[rev-vdW-DF2] solid C8H5F15Si (SMILES CC[Si](C(F)(F)C(F)(F)F)(C(F)(F)C(F)(F)F)C(F)(F)C(F)(F)F), molecular crystal, space group P212121, 4 formula units per primitive cell: crystal density = 2.031 g/cm3, shortest lattice parameter = 8.502 Å, second largest of the lattice parameters a, b and c = 8.710 Å, longest lattice parameter = 18.290 Å
[PBEsol] RhAl (Pm3̄m), random distribution of Al on the Rh sublattice, 11.8 defects per 100 lattice sites, i.e. 24% of the Rh sublattice (remark: a cell changed shape, which a film might not allow): theoretical density = 6.75 g/cm3, ΔV/V0 vs. the defect-free crystal with equal site count (uncertainty ≥ 0.5 percentage points) = 5.0 %
[r²SCAN+rVV10] monoclinic (P21/c) HfO2 with Ce on 12.5% of the cation sites, with the dopants clustered on neighbouring sites, stress-free, Hf28Ce4O64 cell: calculated density = 9.672 g/cm3, effective polar phonon wavenumber = 328 1/cm
[r²SCAN+rVV10] cadmium-doped wurtzite ZnO (50% of cation sites), fully relaxed, single Zn₂₄Cd₂₄O₄₈ SQS: calculated density = 6.368 g/cm3
[PBEsol] HfSi (Pnma), randomly distributed Hf vacancies, 6.2 defects per 100 lattice sites, i.e. 12% of the Hf sublattice: theoretical density = 9.27 g/cm3, ΔV/V0 vs. the defect-free crystal with equal site count (uncertainty ≥ 0.5 percentage points) = -1.1 %
[r²SCAN+rVV10] Hf₀.₅Zr₀.₅O₂:Mg (3.12 cat%) in the monoclinic P21/c phase with compensating V_O on 1.56% of sites, in-plane lattice fixed to the polar phase's (111) plane at 0% biaxial strain, most stable orientation of this phase, one Zr₁₆Hf₁₅MgO₆₃ special quasirandom structure (remark: the monoclinic phase is strongly distorted): calculated density = 7.629 g/cm3, effective polar phonon wavenumber = 269 1/cm
[r²SCAN+rVV10] In/Nb co-doped tetragonal ZrO₂ (P42/nmc) with 3.12% In and 3.12% Nb on the cation sites, fully relaxed, single Zr₃₀InNbO₆₄ SQS: calculated density = 6.122 g/cm3, effective polar phonon wavenumber = 200 1/cm
[r²SCAN+rVV10] wurtzite AlN co-doped with Be (16.7% of cation sites) and Zr (16.7% of cation sites), fully relaxed, single Al₃₂Be₈Zr₈N₄₈ SQS: calculated density = 3.780 g/cm3, effective polar phonon frequency for E ⊥ c = 563 1/cm, effective IR-active phonon frequency for E ∥ c = 450 1/cm
[r²SCAN+rVV10] gadolinium-doped wurtzite Ga₀.₇₅Sc₀.₂₅N (4.17% of cation sites), fully relaxed, single Ga₃₄Sc₁₂Gd₂N₄₈ SQS: calculated density = 5.500 g/cm3, effective polar phonon frequency for E ⊥ c = 532 1/cm, effective IR-active phonon frequency for E ∥ c = 462 1/cm
[r²SCAN+rVV10] polar orthorhombic (Pca21) HfO2 with Zr on 25% of the cation sites, stress-free, one quasi-random Hf24Zr8O64 cell: calculated density = 9.410 g/cm3, effective polar phonon wavenumber = 311 1/cm
[r²SCAN+rVV10] Hf₀.₅Zr₀.₅O₂ in the tetragonal P42/nmc structure with Er replacing 6.25% of the cations, charge-balanced by vacancies on 1.56% of the O sites, in-plane lattice fixed to the polar phase's (111) plane at 0% biaxial strain, most stable orientation of this phase, one Hf₁₅Zr₁₅Er₂O₆₃ special quasirandom structure: calculated density = 8.360 g/cm3, effective polar phonon wavenumber = 205 1/cm
[r²SCAN+rVV10] P21/c monoclinic ZrO₂ with 3.12% Y and 3.12% Ga cation-site substitution and 1.56% compensating O-site vacancies, fully relaxed, single Zr₃₀YGaO₆₃ SQS: calculated density = 5.765 g/cm3, effective polar phonon wavenumber = 343 1/cm
[r²SCAN+rVV10] t-HfO₂ (space group P42/nmc) with uncompensated vacancies on 4.69% of the O sublattice, Hf₃₂O₆₁ periodic cell, no epitaxial constraint, relaxed lattice: calculated density = 10.597 g/cm3
[r²SCAN+rVV10] polar orthorhombic (Pca21) ZrO2 with Be on 3.12% of the cation sites and compensating vacancies on 1.56% of the O sites, (001) film at +2% biaxial strain, one quasi-random Zr31BeO63 cell: calculated density = 5.713 g/cm3, effective polar phonon wavenumber = 268 1/cm
[r²SCAN+rVV10] polar orthorhombic (Pca21) Hf0.5Zr0.5O2 with Sr on 9.38% of the cation sites and compensating vacancies on 4.69% of the O sites, stress-free, one quasi-random Zr15Hf14Sr3O61 cell: calculated density = 7.674 g/cm3, effective polar phonon wavenumber = 283 1/cm
[PBEsol] NiSi₂ (Fm3̄m), random distribution of B on the Si sublattice, 5.8 defects per 100 lattice sites, i.e. 9% of the Si sublattice: theoretical density = 4.92 g/cm3, ΔV/V0 vs. the defect-free crystal with equal site count (uncertainty ≥ 0.5 percentage points) = -3.7 %
[rev-vdW-DF2] solid Pt(C9H5F5NO)2 (C9H5F5NO has SMILES [O-]C(=Cc1ccccn1)C(F)(F)C(F)(F)F), hypothetical P21/c molecular crystal with 2 formula units in the primitive cell, packing taken from the Pd analog: crystal density = 2.382 g/cm3, unit cell dimension along the unique axis = 6.014 Å
[rev-vdW-DF2] solid W(C2H4)2(CO)4, molecular crystal, space group Aea2, 2 formula units per primitive cell: crystal density = 2.402 g/cm3, shortest lattice parameter = 6.304 Å, second largest of the lattice parameters a, b and c = 12.408 Å, longest lattice parameter = 12.447 Å, lowest zone-center optical phonon frequency = 18 1/cm
[r²SCAN+rVV10] monoclinic (P21/c) Hf0.5Zr0.5O2 with Lu on 6.25% of the cation sites and compensating vacancies on 1.56% of the O sites, stress-free, one quasi-random Hf15Zr15Lu2O63 cell: calculated density = 8.034 g/cm3, effective polar phonon wavenumber = 345 1/cm
[r²SCAN+rVV10] ZrO₂ in the tetragonal P42/nmc phase with 12.5% cerium substitution on the cation sublattice, in-plane lattice fixed to the polar phase's (111) plane at 0% biaxial strain, most stable orientation of this phase, one Zr₂₈Ce₄O₆₄ special quasirandom structure: calculated density = 6.225 g/cm3, effective polar phonon wavenumber = 212 1/cm
[r²SCAN+rVV10] vanadium and nitrogen co-doped monoclinic HfO₂ (P21/c) with cation-site and anion-site dopant fractions of 6.25% and 3.12% respectively, fully relaxed, single Hf₃₀V₂O₆₂N₂ SQS: calculated density = 9.870 g/cm3, effective polar phonon wavenumber = 343 1/cm
[r²SCAN+rVV10] wurtzite GaN co-doped with Zn (8.33% of cation sites) and Nb (4.17% of cation sites), fully relaxed, single Ga₄₂Zn₄Nb₂N₄₈ SQS: calculated density = 6.103 g/cm3, effective polar phonon frequency for E ⊥ c = 538 1/cm, effective IR-active phonon frequency for E ∥ c = 512 1/cm
[r²SCAN+rVV10] Y₂O₃ in non-crystalline form, 5 cells, 105 atoms per cell (remark: a learned potential made the glass): density = 5.09 g/cm³
[RPBE on rescaled r²SCAN cells] glassy Ti₃₅Si₂₂N₄₃, spin polarization not included (remark: not checked against measurements; a learned potential made the glass): ρm = 3.87 g/cm3
[r²SCAN+rVV10] tetragonal (P42/nmc) ZrO2 with Mg on 3.12% of the cation sites and Ta on 6.25% of the cation sites, stress-free, one quasi-random Zr29Ta2MgO64 cell: calculated density = 6.296 g/cm3, effective polar phonon wavenumber = 182 1/cm
[r²SCAN+rVV10] monoclinic (P21/c) ZrO2 with Ce on 6.25% of the cation sites, clamped to the polar phase's (001) plane at +1% biaxial strain, in its own lowest orientation, one quasi-random Zr30Ce2O64 cell: calculated density = 5.883 g/cm3, effective polar phonon wavenumber = 331 1/cm
[r²SCAN+rVV10] Al/Ta co-doped tetragonal Hf₀.₅Zr₀.₅O₂ (P42/nmc) with 6.25% Al and 6.25% Ta on the cation sites, in-plane lattice fixed to the polar phase's (001) plane at +2% biaxial strain, most stable orientation of this phase, one Hf₁₄Zr₁₄Al₂Ta₂O₆₄ special quasirandom structure (remark: the tetragonal cell is distorted, and is tetragonal only on average): calculated density = 7.910 g/cm3, effective polar phonon wavenumber = 268 1/cm